Calculated properties

Ta$_{3}$V$_{2}$W (Cmmm) by HSE06 hybrid DFT -> energy of formation -0.02 eV per atom
Mn$_{2}$InGa$_{2}$ (Cmmm) by DFT (PBEsol) (remark: not the ground state) -> density of states within about 0.2 eV of the Fermi level 0.677 states/eV per atom, spin polarisation near the Fermi level -33.59 %, shear modulus (Hill average) 34.31 GPa, Young's modulus (Hill average) 90.61 GPa, largest spin moment on one atom 2.872 μB, Poisson's ratio (Hill average) 0.320
IrAsSe (P2$_{1}$3) by TPSS (remark: doubtful: it includes the strain energy of another functional's geometry) -> energy of formation -0.46 eV per atom
GaAl$_{2}$P$_{3}$ (I$\bar{4}$m2) by HSE06 hybrid DFT -> computed smallest direct gap 2.621 eV